First-principles data

According to WC, BaCuTeF [P4/nmm, no. 129] (remark: without LO-TO splitting) has an ω_max(Γ) of 259 cm^-1.